Calculations on a pair made of a boron-on-silicon substitution and an aluminum-on-silicon substitution in 4H-carborundum (4H polytype, charge 0, on the Si site with 4 C at 1.88 to 1.89 Å and the Si site with 4 C at 1.89 to 1.90 Å) with r2SCAN (remark: such values missed their lab check) yield an initial-state C 1s binding-energy shift from the perfect crystal (one atom 0.9 Å from the defect's centre) of -0.05 eV, an initial-state C 1s binding-energy shift from the perfect crystal (one atom 2.3 Å from the defect's centre) of 1.10 eV, an initial-state Si 2p binding-energy shift from the perfect crystal (mean over 2 atoms 2.5 Å from the defect's centre) of -0.07 eV, an initial-state C 1s binding-energy shift from the perfect crystal (mean over 2 atoms 2.6 Å from the defect's centre) of -0.59 eV, an initial-state C 1s binding-energy shift from the perfect crystal (one atom 2.8 Å from the defect's centre, the lower in value of 2 sorts there) of 0.20 eV and an initial-state C 1s binding-energy shift from the perfect crystal (one atom 2.8 Å from the defect's centre, the higher in value of 2 sorts there) of 0.26 eV.